DFT results

compound & space group & functional & CIELAB lightness L* & CIE a* & CIELAB b* & CIE 1976 a,b chroma \\
\hline
Ba$_{2}$CaZn$_{3}$ & Cmmm, no. 65 & r2SCAN & 81 & -2 & 3 & 3 \\